Simulation summary

According to r2SCAN, a neutral In antisite on the Ti site (In_Ti) in TiIn3 (I4/mmm) (36-atom cell) has an electronic DOS in a window of about ±0.4 eV centered on the Fermi energy of 0.464 states/eV per atom.

At the HISS level, Mo2N3(010) (Cm) (17.1 Å film) (remark: doubtful: the gap is so narrow that the bands may be crossed or inverted) shows a calculated band-gap energy of 0.14 eV.

According to PET-OMat-S (machine-learned potential), Ba2PN3(110) (Cmcm) (5.5 Å film) has a surface energy σ of 0.69 J/m^2.

According to r2SCAN+D3(BJ)-ATM+SOC, a sheet of SnZnS2 (Cm) (2 layers) (remark: doubtful) has an ionization potential (IP) of 6.10 eV.

According to HSEsol, HfIrCoIn(110) (F-43m) (6.7 Å film) has a net spin moment of 0.24 μB/atom.

According to r2SCAN, NpCl3(0001) (P63/m) (10.5 Å film) has an ionization potential (IP) of 4.75 eV.

At the r2SCAN level, substitutional Lu on the Mg site (Lu_Mg) in ilmenite-type MgTiO3 (1 in 8) (remark: doubtful) shows a ΔE_sub of -0.80 eV.

At the HSE06 level, Ni4Al(001) (I4/m) (7.1 Å film) shows an electronic DOS in a window of about ±0.2 eV centered on the Fermi energy of 0.610 states/eV per atom.

According to MACE-MPA-0 (machine-learned potential), Hf6MoAl (I4/mmm) has a mean atomic volume of 20.3 Å³/atom.

According to PBEsol+SOC, a neutral H monovacancy (V_H) in H4NI phase III (48-atom cell) has a net magnetic moment of the simulation cell (spin only) of 0.983 Bohr magnetons, a largest local magnetic moment (spin contribution) of 0.334 Bohr magnetons and a maximum absolute local orbital moment of 0.078 Bohr magnetons.

At the BEEF-vdW level, substitutional Fe on the Co site (Fe_Co) in L21 NbCo2Al (1 in 16) shows a ΔE_sub of 0.22 eV.

At the LDA level, a neutral S monovacancy (V_S) in shandite-type Pd3Tl2S2 (28-atom cell) shows an electronic DOS in a window of about ±0.4 eV centered on the Fermi energy of 0.574 states/eV per atom.